Simulation summary

With DFT-r2SCAN, we obtain for a Ga atom (neighbours O at 1.80, 1.83, 1.85 and 1.90 Å; nearest metal Ga at 2.78 Å; 4.29 Å from the defect) at an O vacancy (charge +1; the missing O was bonded to 2 Ga; nearest metals Ga at 1.9 Å, Ga at 2.9 Å, Ga at 3.1 Å, Ga at 3.4 Å and Ga at 3.5 Å) in amorphous Ga2O3 (a-Ga2O3) (remark: not checked against measurements; a learned potential made the glass; this method's Ga and In couplings were 30 to 70% too small in two measured radicals; the isotropic part lacks core polarization; this form is never the stable one in HSE06) an isotropic hyperfine coupling a_iso of gallium-69 of 29.4 MHz, a smallest-magnitude ⁶⁹Ga A-tensor principal value of 27.7 MHz, a ⁶⁹Ga hyperfine tensor eigenvalue of second-largest magnitude of 28.5 MHz and a principal ⁶⁹Ga hyperfine coupling constant of largest magnitude of 32.0 MHz. With LAK on r2SCAN geometries, we obtain for a Ga atom (neighbours O at 1.90, 1.93, 1.94, 1.98 and 1.98 Å; H at 2.11 Å; nearest metal Ga at 2.98 Å; 2.11 Å from the defect) at interstitial H (charge 0; as H on metal; nearest metals Zn at 1.7 Å, Ga at 2.1 Å, Ga at 2.6 Å, In at 2.9 Å and In at 3.3 Å) in a-InGaZnO4 cooled at a rate of 3 × 10¹² K/s (remark: a learned potential made the glass; the structure isn't a minimum in HSE06; the isotropic part lacks core polarization; this form is never the stable one in HSE06) an isotropic hyperfine coupling a_iso of gallium-69 of -72.0 MHz, a smallest-magnitude ⁶⁹Ga A-tensor principal value of -60.6 MHz, a ⁶⁹Ga hyperfine tensor eigenvalue of second-largest magnitude of -77.4 MHz and a principal ⁶⁹Ga hyperfine coupling constant of largest magnitude of -78.0 MHz. With DFT-r2SCAN, we obtain for a Ga atom (neighbours O at 1.82, 1.84, 1.86 and 1.97 Å; nearest metal Ga at 3.08 Å; 4.47 Å from the defect) at an O vacancy holding one H (charge 0; as H on metal; the missing O was bonded to 3 Ga; nearest metals Ga at 1.8 Å, Ga at 2.0 Å, Ga at 2.1 Å, Ga at 3.2 Å and Ga at 3.4 Å) in amorphous GaZnO_x (Ga/Zn = 5/1) (remark: not checked against measurements; a learned potential made the glass; it may ionize in a larger cell; this method's Ga and In couplings were 30 to 70% too small in two measured radicals; the isotropic part lacks core polarization; this form is never the stable one in HSE06) an isotropic hyperfine coupling a_iso of gallium-69 of 228 MHz, a smallest-magnitude ⁶⁹Ga A-tensor principal value of 225 MHz, a ⁶⁹Ga hyperfine tensor eigenvalue of second-largest magnitude of 226 MHz and a principal ⁶⁹Ga hyperfine coupling constant of largest magnitude of 234 MHz. Calculations on a Ga atom (neighbours O at 1.83, 1.84, 1.85 and 1.85 Å; nearest metal Ga at 2.85 Å; 4.64 Å from the defect) at an O vacancy (charge +1; the missing O was bonded to 3 Ga; nearest metals Ga at 1.7 Å, Ga at 1.8 Å, Ga at 2.3 Å, Ga at 2.7 Å and Ga at 3.4 Å) in amorphous InGaO_x (In/Ga = 1/5) with HSE06 on r2SCAN geometries (remark: not checked against measurements; a learned potential made the glass; the structure isn't a minimum in HSE06; this method's Ga and In couplings were 30 to 70% too small in two measured radicals; the isotropic part lacks core polarization; this form is never the stable one in HSE06) yield an isotropic hyperfine coupling a_iso of gallium-69 of 44.4 MHz, a smallest-magnitude ⁶⁹Ga A-tensor principal value of 42.2 MHz, a ⁶⁹Ga hyperfine tensor eigenvalue of second-largest magnitude of 42.4 MHz and a principal ⁶⁹Ga hyperfine coupling constant of largest magnitude of 48.5 MHz. Calculations on a Ga atom (neighbours O at 1.83, 1.84 and 1.96 Å; nearest metal Zn at 3.02 Å; 1.87 Å from the defect) with the most spin in its sphere at an O vacancy (charge +1; the missing O was bonded to 2 Ga and 1 Zn; nearest metals Ga at 1.9 Å, Zn at 1.9 Å, Ga at 2.5 Å, Zn at 3.0 Å and Ga at 3.4 Å) in amorphous Ga-Zn oxide (Ga:Zn = 1:1) with LAK on r2SCAN geometries (remark: not checked against measurements; a learned potential made the glass; the isotropic part lacks core polarization; this form is never the stable one in HSE06) yield an isotropic hyperfine coupling a_iso of gallium-69 of 1769 MHz, a smallest-magnitude ⁶⁹Ga A-tensor principal value of 1699 MHz, a ⁶⁹Ga hyperfine tensor eigenvalue of second-largest magnitude of 1701 MHz and a principal ⁶⁹Ga hyperfine coupling constant of largest magnitude of 1906 MHz.